Calculated properties

LAK on r2SCAN geometries run on amorphous InGaZnO4 with a low mass density of 5.24 g cm⁻³, O atom (bonded to 1 In, 1 Ga and 1 Zn; 3.69 Å from the defect) at an O vacancy (charge +2; the missing O was bonded to 1 In, 1 Ga and 1 Zn; nearest metals In at 2.5 Å, Zn at 2.7 Å, Ga at 2.8 Å, Zn at 3.0 Å and In at 3.1 Å) (remark: such values missed their lab check; a learned potential made the glass) finished: ¹⁷O QCC (C_Q) = 4.09 MHz
DFT-r2SCAN run on indium zinc oxide (amorphous, 1 In per 3 Zn), O atom (bonded to 2 In and 2 Zn at 2.02 to 2.30 Å), defect-free, quenched sample 4 (remark: such values missed their lab check; a learned potential made the glass) finished: ¹⁷O QCC (C_Q) = 2.13 MHz, η (EFG) = 0.67
DFT-r2SCAN run on amorphous indium gallium zinc oxide with an atomic ratio of In:Ga:Zn = 3:1:1, O atom (neighbours Ga at 1.86 Å (which has 4 O), In at 2.14 Å (6 O), In at 2.19 Å (6 O), In at 2.39 Å (4 O); 3.27 Å from the defect) at an O vacancy holding one H (charge -1; as H on metal; the missing O was bonded to 2 In and 2 Zn; nearest metals Zn at 2.0 Å, In at 2.3 Å, In at 2.4 Å, Ga at 2.5 Å and Zn at 2.6 Å) (remark: such values missed their lab check; a learned potential made the glass; it may ionize in a larger cell; metals trap two of the electrons, and in HSE06 such forms are almost never as stable as charge +1) finished: ¹⁷O QCC (C_Q) = 2.76 MHz, η (EFG) = 0.77
HSE06 on r2SCAN geometries run on amorphous indium gallium zinc oxide with an atomic ratio of In:Ga:Zn = 10:1:1, O atom (bonded to 3 In; to 4 In without the defect; 1.83 Å from the defect) at an O vacancy holding one H (charge -1; as H on metal; the missing O was bonded to 4 In; nearest metals In at 2.2 Å, In at 2.2 Å, In at 2.2 Å, In at 2.3 Å and In at 3.6 Å) (remark: such values missed their lab check; a learned potential made the glass; it may ionize in a larger cell; metals trap two of the electrons, and in HSE06 such forms are almost never as stable as charge +1; the sign means little, as η is near 1) finished: ¹⁷O QCC (C_Q) = -2.81 MHz
HSE06 on r2SCAN geometries run on indium gallium oxide (amorphous, 2 In per 1 Ga), O atom (of a hydroxyl; neighbours Ga at 1.94 Å (which has 5 O), In at 2.33 Å (6 O), In at 2.62 Å (4 O); H at 1.012 Å; 1.01 Å from the defect) at interstitial H (charge -1; as a hydroxyl; nearest metals Ga at 2.4 Å, In at 2.5 Å, Ga at 2.6 Å, In at 2.6 Å and In at 2.7 Å) (remark: such values missed their lab check; a learned potential made the glass; metals trap two of the electrons, and in HSE06 such forms are almost never as stable as charge +1) finished: ¹⁷O QCC (C_Q) = 4.77 MHz, η (EFG) = 0.32
HSE06 on r2SCAN geometries run on Ga2O3 with an amorphous structure, O atom (bonded to 3 Ga; 3.27 Å from the defect) (the higher in coupling of 2 such) at interstitial H (charge +1; as a hydroxyl; nearest metals Ga at 2.4 Å, Ga at 2.5 Å, Ga at 2.6 Å, Ga at 2.7 Å and Ga at 3.2 Å) (remark: such values missed their lab check; a learned potential made the glass) finished: ¹⁷O QCC (C_Q) = 5.06 MHz
LAK on r2SCAN geometries run on amorphous indium gallium zinc oxide with an atomic ratio of In:Ga:Zn = 5:1:3, O atom (bonded to 2 In and 1 Ga; 3.30 Å from the defect) at an O vacancy holding one H (charge +1; as H on metal; the missing O was bonded to 1 Ga and 2 Zn; nearest metals Ga at 1.8 Å, Zn at 2.0 Å, Zn at 2.3 Å, Zn at 2.9 Å and Zn at 3.2 Å) (remark: such values missed their lab check; a learned potential made the glass) finished: ¹⁷O QCC (C_Q) = -3.86 MHz
DFT-r2SCAN run on amorphous indium gallium zinc oxide with an atomic ratio of In:Ga:Zn = 1:3:6, O atom (bonded to 1 Ga and 2 Zn; 3.01 Å from the defect) at an O vacancy (charge +2; the missing O was bonded to 1 Ga and 2 Zn; nearest metals Ga at 1.8 Å, Zn at 2.6 Å, Zn at 3.0 Å, Zn at 3.3 Å and Zn at 3.5 Å) (remark: such values missed their lab check; a learned potential made the glass; includes a lasting rearrangement of the glass) finished: ¹⁷O QCC (C_Q) = 5.21 MHz, η (EFG) = 0.52
DFT-r2SCAN run on amorphous In-Ga-Zn oxide (In:Ga:Zn = 2:1:3), O atom (bonded to 2 In and 2 Zn; 2.90 Å from the defect) at interstitial H (charge +1; as a hydroxyl; nearest metals Zn at 2.3 Å, In at 2.3 Å, Zn at 2.4 Å, Ga at 2.7 Å and Zn at 3.0 Å) (remark: such values missed their lab check; a learned potential made the glass) finished: ¹⁷O QCC (C_Q) = 1.81 MHz, η (EFG) = 0.74
DFT-r2SCAN run on amorphous In-Ga-Zn oxide (In:Ga:Zn = 1:1:2), O atom (of a hydroxyl; neighbours In at 2.08 Å (which has 5 O), In at 2.28 Å (4 O), Zn at 2.29 Å (5 O); H at 0.986 Å; 0.99 Å from the defect) at interstitial H (charge -1; as a hydroxyl; nearest metals Zn at 2.3 Å, In at 2.5 Å, In at 2.8 Å, Zn at 2.8 Å and Ga at 3.1 Å) (remark: such values missed their lab check; a learned potential made the glass; it may ionize in a larger cell; metals trap two of the electrons, and in HSE06 such forms are almost never as stable as charge +1; includes a lasting rearrangement of the glass) finished: ¹⁷O QCC (C_Q) = -5.34 MHz, η (EFG) = 0.70
HSE06 on r2SCAN geometries run on amorphous indium gallium zinc oxide with an atomic ratio of In:Ga:Zn = 3:2:1, O atom (bonded to 3 In and 1 Ga; 3.19 Å from the defect) at an O vacancy (charge +2; the missing O was bonded to 2 In and 1 Ga; nearest metals In at 2.0 Å, In at 2.4 Å, Ga at 2.6 Å, Ga at 3.0 Å and Ga at 3.4 Å) (remark: such values missed their lab check; a learned potential made the glass) finished: ¹⁷O QCC (C_Q) = -4.15 MHz
LAK on r2SCAN geometries run on amorphous indium gallium zinc oxide with an atomic ratio of In:Ga:Zn = 5:1:6, O atom (bonded to 1 Ga and 3 Zn; 3.02 Å from the defect) at interstitial H (charge -1; as a hydroxyl; nearest metals Zn at 2.4 Å, Ga at 2.5 Å, Zn at 2.6 Å, In at 2.8 Å and In at 3.0 Å) (remark: such values missed their lab check; a learned potential made the glass; it may ionize in a larger cell; metals trap two of the electrons, and in HSE06 such forms are almost never as stable as charge +1) finished: ¹⁷O QCC (C_Q) = -3.23 MHz
LAK on r2SCAN geometries run on amorphous In-Ga-Zn oxide (In:Ga:Zn = 2:1:2), O atom (bonded to 1 In, 1 Ga and 2 Zn at 1.87 to 2.23 Å), defect-free, quenched sample 4 (remark: such values missed their lab check; a learned potential made the glass; the sign means little, as η is near 1) finished: ¹⁷O QCC (C_Q) = -1.41 MHz
HSE06 on r2SCAN geometries run on amorphous indium gallium zinc oxide with an atomic ratio of In:Ga:Zn = 1:3:2, O atom (bonded to 1 In, 1 Ga and 1 Zn; 2.53 Å from the defect) at interstitial H (charge -1; as H on metal; nearest metals Ga at 1.6 Å, Ga at 2.5 Å, Zn at 2.8 Å, Zn at 2.9 Å and Zn at 3.4 Å) (remark: such values missed their lab check; a learned potential made the glass; usually not the lowest form at this charge; includes a lasting rearrangement of the glass) finished: ¹⁷O QCC (C_Q) = 5.32 MHz
LAK on r2SCAN geometries run on amorphous indium gallium zinc oxide with an atomic ratio of In:Ga:Zn = 1:1:4, O atom (bonded to 2 In and 2 Zn; to 1 In and 3 Zn without the defect; 3.61 Å from the defect) at an O vacancy holding one H (charge -1; as H on metal; the missing O was bonded to 1 In and 3 Zn; nearest metals Zn at 1.6 Å, Zn at 1.8 Å, In at 2.0 Å, Zn at 2.1 Å and Zn at 3.5 Å) (remark: such values missed their lab check; a learned potential made the glass; it may ionize in a larger cell; metals trap two of the electrons, and in HSE06 such forms are almost never as stable as charge +1) finished: ¹⁷O QCC (C_Q) = -1.40 MHz
LAK on r2SCAN geometries run on indium gallium oxide (amorphous, 3 In per 1 Ga), O atom (bonded to 2 In and 1 Ga; 3.48 Å from the defect) at an O vacancy (charge 0; the missing O was bonded to 4 In; nearest metals In at 1.9 Å, In at 2.1 Å, In at 2.3 Å, In at 3.0 Å and Ga at 3.2 Å) (remark: such values missed their lab check; a learned potential made the glass; it may ionize in a larger cell) finished: ¹⁷O QCC (C_Q) = -3.86 MHz
r2SCAN with semicore states run on amorphous indium gallium zinc oxide with an atomic ratio of In:Ga:Zn = 1:4:1, O atom (bonded to 2 Ga and 1 Zn at 1.83 to 1.98 Å), defect-free, quenched sample 2 (remark: such values missed their lab check; a learned potential made the glass) finished: ¹⁷O QCC (C_Q) = -5.82 MHz
LAK on r2SCAN geometries run on amorphous In-Zn oxide (In:Zn = 1:1), O atom (bonded to 1 In and 2 Zn; 3.56 Å from the defect) at interstitial H (charge -1; as a hydroxyl; nearest metals Zn at 2.4 Å, Zn at 2.4 Å, Zn at 2.5 Å, In at 2.7 Å and In at 3.0 Å) (remark: such values missed their lab check; a learned potential made the glass; it may ionize in a larger cell; metals trap two of the electrons, and in HSE06 such forms are almost never as stable as charge +1) finished: ¹⁷O QCC (C_Q) = 3.63 MHz
HSE06 on r2SCAN geometries run on amorphous indium gallium zinc oxide with an atomic ratio of In:Ga:Zn = 4:1:1, O atom (bonded to 3 In and 1 Zn; 3.12 Å from the defect) at interstitial H (charge -1; as H on metal; nearest metals In at 1.8 Å, In at 2.0 Å, In at 2.9 Å, In at 3.0 Å and Ga at 3.0 Å) (remark: such values missed their lab check; a learned potential made the glass; usually not the lowest form at this charge) finished: ¹⁷O QCC (C_Q) = 2.92 MHz